First-principles data

* rhombohedral NaNi2S3 (space group #166): r²SCAN+rVV10 D_calc 3.70 g/cc, energy above the convex hull of competing phases 35 meV/atom, cohesive energy 4.03 eV/atom
* CsNaSn2 (space group P21/c): HSE06 calculated E_g (direct) 1.27 eV
* tetragonal La3LuO4Br4 (space group #99): PBEsol, harmonic PBEsol frequency of the lowest zone-center optical mode (imaginary given as negative) 42 cm^-1, GGA-PBEsol frequency of the top Gamma-point phonon excluding the LO shift 551 cm^-1, lowest phonon frequency at cell-doubling q-points (PBEsol, negative if imaginary) 17 cm^-1, largest imaginary phonon frequency from PBEsol (shown as negative, 0 if none) 0 cm^-1, upper edge of the PBEsol phonon spectrum 554 cm^-1, average phonon wavenumber in GGA-PBEsol 208 cm^-1
* tetragonal CaMgTe2 (space group #129): LAK calculated offset of the lowest direct bandgap above the fundamental bandgap in the LAK meta-GGA 0.00 eV
* hexagonal BaPaTaO6 (space group #188): HSE06 calculated band gap 5.28 eV
* triclinic KNa3FeO5 (space group #2): r²SCAN+U D_calc 3.19 g/cc, energy above the convex hull of competing phases 107 meV/atom
* Zr6FeSn2 (space group P-62m), no spin: r²SCAN E_f -0.37 eV/atom
* tetragonal NaAuF4 (space group #140): PBE E_f -1.74 eV/atom